[rev-vdW-DF2] TS for inward diffusion of B at Cu(111), 2.0 B atoms/nm², between its most stable site up to 2.15 Å deep and that 2.15 to 4.3 Å deep: height of B above the clean surface's top atoms = -1.05 Å, distance from B to the nearest Cu = 2.01 Å, Bader charge of B = -0.12 e
[rev-vdW-DF2] B in place of one Si atom 0.3 Å below the Si-terminated C49-TiSi2(021) surface, axes a < c < b, B relaxes off the site (remark: the real surface would probably be partly covered by its own adatoms): height of B above the clean surface's top atoms = -1.12 Å, displacement of B from the lattice site = 0.89 Å, distance from B to the nearest Si = 2.08 Å, distance from B to the nearest Ti = 2.38 Å, Bader charge of B = -1.15 e, largest displacement of a host atom = 0.10 Å
[rev-vdW-DF2] Si-terminated NbSi2(10-12) surface with one Si atom at 1.9 Å depth replaced by B: height of B above the clean surface's top atoms = -1.96 Å, displacement of B from the lattice site = 0.08 Å, distance from B to the nearest Si = 2.21 Å, distance from B to the nearest Nb = 2.47 Å, Bader charge of B = -0.89 e, largest displacement of a host atom = 0.40 Å